P on Hf's site in amorphous Hf41Si11N48, mean over sites by r²SCAN (remark: not checked against measurements; a learned potential made the glass; other atoms move most in some hops; sites were chosen for an easy hop of the host's atom) -> barrier to hop into a neighbouring Hf vacancy 1.52 eV
BPSG dielectric containing three boron and two phosphorus atoms per 14 silicon atoms (represented by Si28B6P4O75), reaction B-O + CH3OH → B-OCH3 + H-O of one molecule with one B-O bond, at the top of the reaction barrier for one typical bond of 1.35 Å, first shell of 3 O around the attacked B and 1 B + 1 Si around the departing O, whose bond angle is 149° by r²SCAN+rVV10 (remark: the glass is a bond-switching model; the attacked bond doesn't fully break) -> Bader charge of the attacked B 2.44 e, Bader charge of the leaving O -1.53 e, Bader charge of the molecule's O -1.31 e, Bader charge of the transferred H 0.63 e
cuprite dicopper oxide, Cl substitutional on O paired with an O monovacancy, lowest formation energy configuration for each q by DD-r²SCAN (remark: the supercell may bias an open shell's anisotropy; not checked against measurements) -> lowest principal value of the elastic dipole (positive if it expands the crystal) (charge 0) -12.2 eV, middle principal value of the elastic dipole (positive if it expands the crystal) (charge 0) -11.1 eV, highest principal value of the elastic dipole (positive if it expands the crystal) (charge 0) -2.9 eV
amorphous phase of MgSiO3, reaction Si-O + H2 → Si-H + H-O of one molecule with one Si-O bond, single typical site, bond length 1.68 Å, target Si coordination: 4 O, leaving O coordination: 2 Si and 1 Mg, angles to the bond at O: 90°, 154° by rev-vdW-DF2 on r²SCAN+rVV10 geometries (remark: barely checked against measurements; a learned potential made the glass; probably about 0.2 eV too low, to judge by coupled cluster on molecules; the search is unsure in glasses with a metal) -> transition-state energy (relative to the free gas and the empty glass) 2.41 eV, activation barrier (from the molecule's lowest state beside the bond) 2.44 eV
a C vacancy near the interface of Al2O3 on 4H-SiC(0001), 1.4 Å into the 4H-SiC from interface 1, the Si face, (0001), of 4H-SiC against Al2O3, at a site bonded to 4 Si, Fermi level at the VBM of 4H-SiC, against graphite by HISS (remark: one site in one model; not checked against measurements) -> formation energy (charge 0) 4.93 eV, formation energy (charge -1) 8.51 eV, formation energy (charge -2) 11.61 eV
Mo(110)/w-Al0.67Sc0.33N(0001)/Mo(110) capacitor in short circuit, 8 cation planes thick, ordered alloy with zigzag chains of the rarer cation, bcc Mo strained to fit the film, single domain, with 1/3 O added for each outermost cation at its top interface, polarized away from the top interface, planes counted from the interface that the polarization points away from by r²SCAN+rVV10 (remark: not checked against measurements; an interface reacted) -> density of states at the Fermi level in cation plane 7 0.011 per eV per cation, density of states at the Fermi level in cation plane 8 0.052 per eV per cation
InGaZnO4 (amorphous), In atom (bonded to 5 O and 1 H; to 6 O without the defect; 2.35 Å from the defect) at an O vacancy with one H 3.4 Å away (charge -1; as H on metal; the missing O was bonded to 3 In and 1 Ga; the metals nearest to the vacant site are Ga at 1.5 Å, Zn at 1.9 Å, Ga at 2.2 Å, Zn at 3.2 Å and Ga at 3.3 Å) by LAK on r²SCAN geometries (remark: such values missed their lab check, which had only other elements; a learned potential made the glass; metals trap two of the electrons, and in HSE06 such forms are almost never as stable as charge +1) -> quadrupole coupling C_Q of ¹¹⁵In -183 MHz
C (Fd-3m), N on C's site next to S on C's site, charge +2, spin 1/2, about C3v symmetry, nucleus: N with 3 C at 1.49 Å and 1 S at 1.98 Å, part of the defect and with the most spin by r²SCAN on HSE06 geometries (remark: in a test radical the isotropic part was over 25% off the all-electron value) -> isotropic ¹⁴N hyperfine coupling a 106 MHz, axial ¹⁴N hyperfine coupling b (A∥ = a + 2b) 28.4 MHz
amorphous In-Ga-Zn-O (In:Ga:Zn = 1:4:1), Ga atom (bonded to 5 O; 2.58 Å from the defect) at an O vacancy holding two H (charge +2; as one H on metal and a hydroxyl; the missing O was bonded to 1 In, 1 Ga and 1 Zn; nearest metals Ga at 2.1 Å, Zn at 2.2 Å, In at 2.7 Å, Ga at 2.8 Å and Zn at 3.1 Å) by r²SCAN (remark: not checked against measurements; a learned potential made the glass; without the cell's charged background, about 0.2 eV higher per unit of positive charge; with the core hole its sign may differ) -> initial-state Ga 1s binding-energy shift (relative to its element's mean in the defect-free film) 0.52 eV, initial-state Ga 1s binding-energy shift (relative to the same atom without the defect) 0.51 eV
monoclinic zirconium oxide (No. 14), C substitutional on O paired with a Ga substitutional on Zr, charge -3, on the O site with 4 Zr at 2.15 to 2.27 Å, atom: Zr with 6 O at 2.07 to 2.31 Å and 1 C at 2.18 Å, 2.2 Å from the defect by r²SCAN -> Bader charge of Zr (ground state) 2.50 e, change in the Bader charge of Zr (from the perfect crystal) -0.17 e
HfC (Fm-3m), Mo on Hf's site, rich limits set by the pure elements or spontaneous vacancies, ignoring other compounds by PBEsol on r²SCAN geometries (remark: not checked against measurements) -> solution energy (Hf-rich, Mo from bulk Mo) 1.20 eV, solution energy (C-rich, Mo from bulk Mo) -0.01 eV
cubic yttrium(III) oxide, Cu substitutional on Y, charge +1, spin 1/2, on the Y site with 6 O at a mean 2.28 Å, about C1 symmetry, nucleus: Y with 6 O at 2.20 to 2.29 Å, 2.27 Å from the atom with the most spin by DD-PBE0 on HSE06 geometries (remark: hardly checked against measurements for such a metal; the isotropic part lacks core polarization) -> isotropic ⁸⁹Y hyperfine coupling a 8.15 MHz, axial ⁸⁹Y hyperfine coupling b (A∥ = a + 2b) -0.17 MHz
reaction Ir(hfac)(CO)2* + O* → Ir(CF3C(O)CC(CF3)O)(CO)2* + OH* on Ir(211) precovered with 5.5 O per nm², 1.82 nm² cell, hfac: hexafluoroacetylacetonate by rev-vdW-DF2 (remark: the layer rearranges into a higher form than its reference, and a lower one may exist; the search may have missed a lower arrangement of the layer) -> C-H distance in the transition state (breaking bond) 1.33 Å, H-O distance in the transition state (forming bond) 1.30 Å, magnitude of the transition state's imaginary frequency (rigid slab) 1243 cm-1, net Bader charge on the adsorbate in the transition state -0.76 e, zero-point correction to the forward barrier -0.16 eV
cubic indium sesquioxide, N substitutional on O paired with a N substitutional on O, charge +2, spin 1, about C2 symmetry, nucleus: O with 4 In at 2.16 to 2.23 Å, 2.83 Å from the atom with the most spin, mean of 2 alike by r²SCAN on HSE06 geometries -> quadrupole coupling eQVzz/h of ¹⁷O 1.04 MHz, net spin on the atom (in its Voronoi cell) 0.028 electrons
amorphous HfO2 on amorphous InGaZn4O7, O atom (bonded to 1 Ga at 1.97 Å, 2 Zn at 1.98 to 2.06 Å and 1 In at 2.14 Å; 2.6 Å from the defect's centre; 3.5 Å into the amorphous InGaZn4O7 from the interface) at an O vacancy (charge 0; 2.7 Å into the amorphous InGaZn4O7 from the interface) in a stack by HSE06 (remark: one small model of the interface) -> intrinsic-atomic-orbital (IAO) charge of O (ground state) -1.05 e
non-crystalline In-Ga oxide of metal composition In:Ga = 1:5, In atom (bonded to 6 O; 3.98 Å from the defect) at an O vacancy with two H 4.0 and 5.8 Å away (charge +2; as one H on metal and a hydroxyl; the missing O was bonded to 3 Ga; the metals nearest to the vacant site are Ga at 2.1 Å, Ga at 2.2 Å, Ga at 2.6 Å, Ga at 2.8 Å and Ga at 3.0 Å) by r²SCAN (remark: such values missed their lab check, which had only other elements; a learned potential made the glass; includes a lasting rearrangement of the glass; the sign means little, as η is near 1) -> quadrupole coupling C_Q of ¹¹⁵In -163 MHz, field-gradient asymmetry η 0.90
non-crystalline In-Ga oxide of metal composition In:Ga = 1:1, Ga atom (bonded to 4 O; 3.23 Å from the defect) at interstitial H (charge -1; as H on metal; nearest metals In at 1.8 Å, Ga at 2.9 Å, Ga at 3.0 Å, Ga at 3.2 Å and Ga at 3.3 Å) by HSE06 on r²SCAN geometries (remark: such values missed their lab check; a learned potential made the glass; usually not the lowest form at this charge) -> quadrupole coupling C_Q of ⁷¹Ga -17.4 MHz
reaction Al(CH3CH(CH2)CH3)2(Me-amd)* → Al(CH3CH(CH2)CH3)(Me-amd)* + CH3CH(CH2)CH3* on Al/Cu-terminated θ-CuAl2(101), Me-amd: N,N'-dimethylacetamidinate by harmonic transition-state theory on optB88-vdW//rev-vdW-DF2 (remark: the same calculation in rev-vdW-DF2 missed its lab check on barriers) -> log10 of the forward rate constant in s⁻¹ (200 °C) 8.3, log10 of the forward rate constant in s⁻¹ (300 °C) 9.0, log10 of the forward rate constant in s⁻¹ (400 °C) 9.6, log10 of the backward rate constant in s⁻¹ (300 °C, per site at unit coverages) 5.7, log10 of the reaction probability per collision from the gas (300 °C) 0.0
polar Pca2₁ phase of HfO2 with 6.25 cat.% Ag and compensating vacancies on 4.69% of O sites, stress-free, one Hf30Ag2O61 SQS, monodomain, 1 = long axis, 3 = polarization direction with fluorite as the nonpolar reference by r²SCAN+rVV10 (remark: not checked against measurements) -> elastic constant C44 70 GPa, elastic constant C55 67 GPa, elastic constant C66 93 GPa
water-induced Si–O bond scission in aqueous Si(OH)2F-OSiH3 (a molecular model of SiO2), no extra explicit H2O, [etchant] = 1 M, alternative associative pathway, not the lowest found by r²SCAN-D4/SMD//B3LYP-D4 (remark: this method missed its lab check) -> Gibbs energy barrier at 25 °C (largest rise from the reactants or any minimum reached first) 119.1 kJ/mol
clean Ni(100), etch step SF6(g) → 2 F (each on 2 Ni) + SF4 (on 2 Ni), where the SF4 is held only through its F, with no bond from its S to the surface (SF6 breaking its S-F bond), surface area of 0.96 nm² per cell by transition-state theory on rev-vdW-DF2//r²SCAN+rVV10 (remark: not checked against measurements) -> log10 of the rate of crossing the barrier in s⁻¹ (from the gas at 1 Torr, per free site, 25 °C) 4.1, log10 of the rate of crossing the barrier in s⁻¹ (from the gas at 1 Torr, per free site, 250 °C) 4.2, log10 of the rate of crossing the barrier in s⁻¹ (from the gas at 1 Torr, per free site, 600 °C) 4.5
gaseous FeCp2, name: bis(cyclopentadienyl)iron by binary-encounter-Bethe (BEB) theory on G0W0 levels//ωB97X-D3(BJ) (remark: not checked against measurements) -> electron-impact ionization rate coefficient (Maxwellian electrons, kT = 2 eV) 1.6e-15 m³/s, electron-impact ionization rate coefficient (Maxwellian electrons, kT = 3 eV) 9.4e-15 m³/s, electron-impact ionization rate coefficient (Maxwellian electrons, kT = 5 eV) 4.8e-14 m³/s, electron-impact ionization rate coefficient (Maxwellian electrons, kT = 10 eV) 2.2e-13 m³/s
dimolybdenum nitride (Mo2N) (No. 141), Ca substitutional on Mo by PBEsol on r²SCAN geometries (remark: not checked against measurements; the host's order may not be its lowest; the perfect host can distort, which makes this less sure; may not be converged with the cell's size) -> solution energy (against bulk Ca and bulk Mo) -0.24 eV
zinc-blende gallium monoarsenide (No. 216), C substitutional on As paired with an As monovacancy, total spin moment of 1 μB in the +1 charge state and 0 μB in the 0 charge state by HSE06 (remark: one charge is never the lowest (negative U)) -> mass-weighted displacement ΔQ between the charge states (+1/0) 9.30 amu^½ Å, largest displacement of an atom between the charge states (+1/0) 0.80 Å
wurtzite gallium mononitride (No. 186), B substitutional on Ga paired with a Fe substitutional on Ga, charge 0, C1 symmetry, local vibrational mode: the 2nd highest of 7 by PBEsol at r²SCAN's lattice (remark: may lie within the host's longitudinal optical band) -> harmonic wavenumber 741 cm-1
rhombohedral Bi2Se3 (R-3m), interstitial Cl by DD-RSH-CAM (remark: a lower state may be missing; this method missed its lab check) -> highest stable charge 1 e
non-crystalline Ga-Zn oxide of metal composition Ga:Zn = 2:1, O atom (bonded to 3 Ga; 3.10 Å from the defect) at interstitial H (charge -1; as a hydroxyl; nearest metals Ga at 2.4 Å, Zn at 2.5 Å, Zn at 3.1 Å, Ga at 3.1 Å and Zn at 3.2 Å) by LAK on r²SCAN geometries (remark: such values missed their lab check; a learned potential made the glass; it may ionize in a larger cell; metals trap two of the electrons) -> quadrupole coupling C_Q of ¹⁷O 6.40 MHz
gaseous VH(vinyl)3, name: hydridotrivinylvanadium by binary-encounter-Bethe (BEB) theory on G0W0 levels//ωB97X-D3(BJ) (remark: not checked against measurements) -> total electron-impact ionization cross section at 8 eV 0.0300 Å², total electron-impact ionization cross section at 10 eV 0.315 Å², total electron-impact ionization cross section at 12 eV 1.75 Å², total electron-impact ionization cross section at 15 eV 4.30 Å², total electron-impact ionization cross section at 20 eV 8.81 Å², total electron-impact ionization cross section at 30 eV 15.2 Å²
α-aluminium oxide, Zn substitutional on Al paired with an Al monovacancy, charge -1, spin 3/2, about C1 symmetry, nucleus: Al with 6 O at 1.82 to 2.00 Å, 3.71 Å from the atom with the most spin, mean of 2 alike by PBEsol on HSE06 geometries (remark: the ground state is unsure) -> quadrupole coupling eQVzz/h of ²⁷Al 3.51 MHz, net spin on the atom (in its Voronoi cell) -0.003 electrons
trinickel aluminide (Ni3Al) (No. 221), He_i diffusion by RPBE + harmonic transition-state theory on rescaled r²SCAN geometries and vibrations (remark: not checked against measurements; run without spin, though r2SCAN would give the crystal moments; most of the impurity would be trapped at vacancies, so a measured diffusivity would be lower) -> log10 of the diffusivity in m²/s (100 °C) -13.1, log10 of the diffusivity in m²/s (400 °C) -9.8, log10 of the diffusivity in m²/s (800 °C) -8.3, activation energy of diffusion (Arrhenius slope at 400 °C) 0.55 eV, log10 of the diffusion prefactor D0 in m²/s (400 °C) -5.8
individual Hf atom on an uncovered RuAl(110) substrate by rev-vdW-DF2 (remark: the same calculation in r2SCAN+rVV10 missed its lab check on barriers) -> hopping diffusion barrier in the easiest direction 1.390 eV
gaseous NbOBr3, name: tribromooxoniobium by binary-encounter-Bethe (BEB) theory on G0W0 levels//ωB97X-D3(BJ) (remark: not checked against measurements) -> peak total electron-impact ionization cross section 17.8 Å², electron energy at the peak of the ionization cross section 68 eV